At the r2SCAN level, the (112) surface of PrAgAs2 [P4/nmm] (remark: on (112), nearest to Ag and As) shows a kinetic barrier to dissociation of surface-bound H2 with the r2SCAN meta-GGA of 0.73 eV, an activation barrier Ea for dissociative adsorption of H2(g) calculated with the r2SCAN functional of 0.558 eV, a r2SCAN dissociative adsorption energy of H2 (adjacent fragments) of -0.53 eV and a r²SCAN transition state energy for dissociative chemisorption of H2 of 0.56 eV.

According to r2SCAN, the (20-1) surface of PdY3Ge3 [C2/m] (remark: on (20−1), next to Pd and Y) has a kinetic barrier to dissociation of surface-bound H2 with the r2SCAN meta-GGA of 0.51 eV, an activation barrier Ea for dissociative adsorption of H2(g) calculated with the r2SCAN functional of 0.298 eV, a r2SCAN dissociative adsorption energy of H2 (adjacent fragments) of 0.27 eV and a r²SCAN transition state energy for dissociative chemisorption of H2 of 0.30 eV.

At the r2SCAN level, the (001) surface of TiZr3O8 [I-42m] (remark: on the second side of (001), next to O and Zr) shows a kinetic barrier to dissociation of surface-bound H2 with the r2SCAN meta-GGA of 0.73 eV, an activation barrier Ea for dissociative adsorption of H2(g) calculated with the r2SCAN functional of 0.635 eV and a r²SCAN transition state energy for dissociative chemisorption of H2 of 0.63 eV.

According to r2SCAN, the (111) surface of CaRuO4 [Pbcn] (remark: on (111), next to Ca and O) has a kinetic barrier to dissociation of surface-bound H2 with the r2SCAN meta-GGA of 0.97 eV, an activation barrier Ea for dissociative adsorption of H2(g) calculated with the r2SCAN functional of 0.85 eV and a r²SCAN transition state energy for dissociative chemisorption of H2 of 0.85 eV.

According to r2SCAN, the (110) surface of GaNbGe [Fdd2] (remark: on (110), next to Nb) has a kinetic barrier to dissociation of surface-bound H2 with the r2SCAN meta-GGA of 0.24 eV and a r²SCAN transition state energy for dissociative chemisorption of H2 of -0.21 eV.

At the r2SCAN level, the (10-10) surface of TiCr2AlC2 [P63/mmc] (remark: on (10−10), next to Cr) shows a kinetic barrier to dissociation of surface-bound H2 with the r2SCAN meta-GGA of 0.32 eV, an activation barrier Ea for dissociative adsorption of H2(g) calculated with the r2SCAN functional of 0.02 eV and a r²SCAN transition state energy for dissociative chemisorption of H2 of 0.02 eV.

According to r2SCAN, the (021) surface of ZrTi2O [Cmmm] (remark: on (021), next to Zr) has a kinetic barrier to dissociation of surface-bound H2 with the r2SCAN meta-GGA of 0.08 eV.

At the r2SCAN level, the (010) surface of CdAg2GeTeSe3 [Cm] (remark: on (010), nearest to Ag and Se) shows a kinetic barrier to dissociation of surface-bound H2 with the r2SCAN meta-GGA of 0.92 eV, an activation barrier Ea for dissociative adsorption of H2(g) calculated with the r2SCAN functional of 0.848 eV and a r²SCAN transition state energy for dissociative chemisorption of H2 of 0.85 eV.